* Co4 Fe3 in No. 166: DFT-r2SCAN width of the hyperbolic frequency range 0.00 eV, mean imaginary dielectric constant ε₂ due to interband transitions at wavelengths of 800 to 2500 nm 26
* C1 Cu1 Y1 in No. 12: DFT-r2SCAN width of the hyperbolic frequency range 0.00 eV, mean imaginary dielectric constant ε₂ due to interband transitions at wavelengths of 800 to 2500 nm 24
* In1 Ni7 Sb2 in No. 139: DFT-r2SCAN width of the hyperbolic frequency range 0.00 eV, mean imaginary dielectric constant ε₂ due to interband transitions at wavelengths of 800 to 2500 nm 54
* Mg2 Sr1 Y1 in No. 123: DFT-r2SCAN width of the hyperbolic frequency range 0.00 eV, mean imaginary dielectric constant ε₂ due to interband transitions at wavelengths of 800 to 2500 nm 24
* Ba1 La1 Pt2 Zn2 in No. 164: DFT-r2SCAN width of the hyperbolic frequency range 0.00 eV, mean imaginary dielectric constant ε₂ due to interband transitions at wavelengths of 800 to 2500 nm 27
* Ni12 Sb1 Ti3 in No. 123: DFT-r2SCAN width of the hyperbolic frequency range 0.00 eV, mean imaginary dielectric constant ε₂ due to interband transitions at wavelengths of 800 to 2500 nm 45
* In1 Mg5 in No. 65: DFT-r2SCAN width of the hyperbolic frequency range 0.00 eV, mean imaginary dielectric constant ε₂ due to interband transitions at wavelengths of 800 to 2500 nm 59
* Si2 Th3 in No. 127: DFT-r2SCAN width of the hyperbolic frequency range 0.00 eV, mean imaginary dielectric constant ε₂ due to interband transitions at wavelengths of 800 to 2500 nm 51